Computed values

Calculations on the magnesium lanthanum lutetium oxide MgLaLuO4 (I4mm) (at 4.5 GPa) with PBEsol yield an average electron effective mass of 0.53 m_e.

With PBEsol, we obtain for the strontium iridium tin oxide Sr2IrSnO6 (P4/mmm) a crystal density of 7.513 g/cm³, an average nearest-neighbor distance of 2.154 Å, an a of 3.982 Å, a length of lattice vector c of 8.113 Å and a mean bond length between the Ir site and its 6 nearest neighbours of 1.995 Å.